PBEsol run on monoclinic FeCo₃Au₃ (Cm, monoclinic) finished: DOS within ~0.2 eV of EF = 0.823 states/eV per atom, spin polarisation in the vicinity of the Fermi level = -62.33 %, maximum site-projected spin moment = 2.737 μ_B
PBEsol run on trigonal Zr₂PdMn₃Al₂ (P3m1, trigonal) finished: formation energy per atom = -0.19 eV atom⁻¹
SOGGA run on tetragonal FeSnNi₆ (P4/mmm, tetragonal) finished: power reflection coefficient at 589 nm = 67.51 %, real refractive index (589 nm) = 2.280, imaginary part of the refractive index at 589 nm = 4.161, real refractive index (193 nm) = 1.331, imaginary part of the refractive index at 193 nm = 2.028
rVV10 run on monoclinic Sn₆H₁₈F₂N₂Pd (C2/m, monoclinic) finished: computed Eg^dir = 1.888 eV